DFT results

1. Ru (P63/mmc, no. 194), Sb randomly substituted for Ru, concentration of 3.1 per 100 host sites: DFT (PBEsol) typical dNN(Sb–Sb) 3.78 Å, typical separation of Sb from its nearest Ru neighbour 2.68 Å, typical dNN(Ru–Ru) 2.60 Å